Crystal, Space group, System, Method, Remark, Result
beta-Si3N4 (0001) surface bearing 6.0 NH2 and 6.0 NH per nm², -, "etch step (*N)2(*NH)Si(NH2) + HCl(g) + H2O(g) → (*N)2(*NH)SiCl + H2O(g) + NH3(g) (HCl replacing NH2, with H2O as the proton's relay), periodic surface cell, 1.50 nm² in area", ωB97M-V//r2SCAN+rVV10, not checked against measurements; a proton is already shared or passed in the adsorbed state, co-adsorption energy of both molecules before reaction (negative if bound) -1.62 eV
a free-standing (101) film of 6 cation layers cut from tetragonal (P42/nmc) ZrO2, -, "indexed on a 3.6 × 3.6 × 5.2 Å cell, bare, doped with 2 Nd for Zr and 1 O vacancy per 45 Å² cell, dopants in the second cation layer", PBEsol on r2SCAN+rVV10 geometries, not checked against measurements, solution energy (taking up hexagonal Nd2O3 and giving off monoclinic ZrO2) -0.556 eV per Nd; change on doping in the vacuum-level step (face near the dopants minus far face) -1.11 eV
amorphous Al2O3 with 7.2 F per nm², -, "ligand transfer F* + Ga(CH3)3 → CH3* + GaF(CH3)2, which hands CH3 to a top Al atom (originally bonded to 2 O and 2 F), 1.11 nm² cell", transition-state theory on r2SCAN+rVV10, "this method missed its lab check on barriers; a higher saddle may lie on the way; one patch of a glass that a learned potential made; the products lie above the transition state; the saddle may be that of another motion; the surface is metastable, as it has a lower form", "log10 of the rate of crossing the barrier in s⁻¹ (from the gas at 1 Torr, per free site, 250 °C) 4.0; log10 of the rate of crossing the barrier in s⁻¹ (from the gas at 1 Torr, per free site, 350 °C) 3.3; log10 of the rate constant of crossing the barrier in s⁻¹ (from the adsorbed state, 150 °C) 10.5; log10 of the rate constant of crossing the barrier in s⁻¹ (from the adsorbed state, 250 °C) 10.9; log10 of the rate constant of crossing the barrier in s⁻¹ (from the adsorbed state, 350 °C) 11.2"
the aqueous cleavage of the Si-Ge bond of Si(GeH3)2(OH)-GeH3 (a cluster model of SiGe) by water (helped by H3PO4), -, "3 further explicit waters, etchant at 1 mol/L, direct path with no adduct", LC-ωPBE-D3(BJ)/SMD//B3LYP-D4, this method missed its lab check, "Gibbs energy of the reactant complex relative to the separated reactants (25 °C) 7.0 kJ/mol; Gibbs energy of the first transition state relative to the separated reactants (Si-O forms, Si-Ge breaks and H transfer, 25 °C) 111.1 kJ/mol; Gibbs energy of the intermediate relative to the separated reactants (with the bond broken and a new group on the center, 25 °C) 96.1 kJ/mol; Gibbs energy of the second transition state relative to the separated reactants (2 H transfers, 25 °C) 91.1 kJ/mol; Gibbs energy of the product complex relative to the separated reactants (25 °C) -46.5 kJ/mol"
alpha-quartz SiO2, -, "C_Si–C_O center, global-minimum configuration found for each charge state", r2SCAN, the supercell may bias an open shell's anisotropy; not checked against measurements, "slope of the formation energy with tensile biaxial strain in the (001) plane (charge +1, Fermi level at the valence band top) 169 meV/%; slope of the formation energy with tensile strain under uniaxial stress along [100] (charge +1, Fermi level at the valence band top, minimum over orientations) 39 meV/%; slope of the formation energy with tensile strain under uniaxial stress along [100] (charge +1, Fermi level at the valence band top, maximum over orientations) 130 meV/%"
MoS2 (monolayer), -, "one impact of a neutral 25 eV Kr atom, θ = 0° from the surface normal, impact parameters b1 = 1.44 Å and b2 = 1.89 Å (both top-layer S), T_slab = 0 K, depth = 0 at the topmost host atom, negative above", r2SCAN molecular dynamics, "one trajectory, not a mean", kinetic energy of the slab (at 1.3 fs) 0.00 eV; kinetic energy of the slab (at 9.8 fs) 0.00 eV; kinetic energy of the slab (at 18.5 fs) 0.02 eV; kinetic energy of the slab (at 27.4 fs) 0.33 eV; kinetic energy of the slab (at 37.6 fs) 2.28 eV; kinetic energy of the slab (at 54.3 fs) 4.66 eV
cubic Y2O3, "Ia-3, No. 206", "O_i–Hf_Y center, charge -1, on the Y site with 6 O at 2.25 to 2.33 Å, atom: O with 1 Hf at 2.06 Å, 3 Y at 2.26 to 2.29 Å and 4 O at 2.50 to 2.66 Å, part of the defect", r2SCAN ΔSCF, such values missed their lab check, core-level O 1s binding-energy shift (relative to the perfect crystal) -0.75 eV; initial-state part of the O 1s shift (relative to the perfect crystal) -0.82 eV; final-state (screening) part of the O 1s shift (relative to the perfect crystal) 0.07 eV
a-GaZnO (Ga:Zn = 1:2), -, "O atom (neighbours Ga at 1.93 Å (which has 4 O), Zn at 1.95 Å (4 O), Zn at 2.00 Å (4 O), Zn at 2.11 Å (5 O); 1.43 Å from the defect) at an O vacancy (charge +2; the missing O was bonded to 1 Ga and 3 Zn; nearest metals Ga at 1.8 Å, Zn at 2.2 Å, Zn at 2.3 Å, Zn at 2.3 Å and Zn at 3.1 Å), spectrum broadened by 1 eV, photon energies calibrated using the experimental ZnO peak", LAK with a full core hole on r2SCAN geometries, such values missed their lab check; a learned potential made the glass, onset of the O K-edge absorption (where the cross-section reaches 0.25 Mb) 532.36 eV; centroid of the O K-edge absorption (over 528 to 548 eV) 538.67 eV; peak energy of the O K-edge absorption (1st of 4 peaks) 533.7 eV; peak energy of the O K-edge absorption (2nd of 4 peaks) 535.8 eV; peak energy of the O K-edge absorption (3rd of 4 peaks) 538.3 eV; peak energy of the O K-edge absorption (4th of 4 peaks) 543.4 eV
Co, "P6_3/mmc, No. 194", "strained along the (10-10) plane normal, no lateral cell relaxation", r2SCAN, "not checked against measurements; this functional wrongly puts hcp cobalt above fcc, which may make its peak early; in PBEsol an instability sets in before the peak", ideal strength in uniaxial strain (first peak of the true stress) 32.2 GPa; engineering tensile strain at the peak stress 36 %
tantalum interstitial in amorphous In2O3, -, Fermi level at the middle of the band gap, r2SCAN, "not checked against measurements; a learned potential made the glass; the cell was lower at charge +3 and +4, which isn't counted", most stable charge state 5 e
amorphous Al2O3 on single-layer WSe2, -, O atom (bonded to 2 Al at 1.68 to 1.72 Å with an angle of 116°; 0.0 Å from the defect's centre; 1.5 Å into the amorphous Al2O3 from the interface) at an O dangling bond (backed by two Al) (charge -1; 1.5 Å into the amorphous Al2O3 from the interface) in a stack, r2SCAN ΔSCF on HSE06+D3(BJ) geometries, atoms' shifts narrowly missed their lab check; one small model of the interface, core-level O 1s binding-energy shift (relative to the mean line inside the amorphous Al2O3 without the defect) -1.90 eV
anatase-phase TiO2/SnO2 superlattice with (001) interfaces, -, "alternating 5 and 1 cation layers, stress-free, space group I-4m2, axes of the ideal anatase cell with a ≤ b", LDA, not checked against measurements, lattice constant a 3.764 Å; lattice constant b 3.764 Å; lattice constant c 9.709 Å; volume per formula unit 34.40 Å³